Calculated properties

Within HSE, a freestanding sheet of Nb2S3Se (remark: doubtful: this k-mesh is coarse for a metal) is found to have a WF of 6.16 eV.

Within HSEsol, a freestanding sheet of WTe2 (lattice fixed to that of SnTe2) (remark: doubtful: this k-mesh is coarse for a metal) is found to have a WF of 5.18 eV.

Within rSCAN, a sheet of Re2Se2STe (remark: doubtful) is found to have a WF of 4.10 eV.

A freestanding sheet of ZrSeTe (uniaxially strained in-plane by +2%, normal to a shortest lattice vector, remaining dimensions unchanged) was studied in WC (remark: doubtful), where its WF equals 4.89 eV.

A freestanding sheet of HfSeTe was studied in GGA-PBEsol, where its WF equals 4.82 eV.

Within r²SCAN, a freestanding sheet of Sn2HfTe3S2Se is found to have a WF of 5.58 eV.

A freestanding sheet of TaSTe (in-plane strain: +2%, biaxial) was studied in GGA-PBE (remark: doubtful), where its WF equals 4.18 eV.

Within revPBE, a sheet of NbSe2 (+1.2% uniaxial strain in its plane, at right angles to a shortest lattice vector) is found to have a WF of 5.46 eV.